{"formula": "Mg2Ca2As3", "sg": "C2/m", "xc": "r²SCAN", "static relative permittivity": 16}
{"formula": "perovskite cesium calcium fluoride", "xc": "r²SCAN", "static relative permittivity": 8}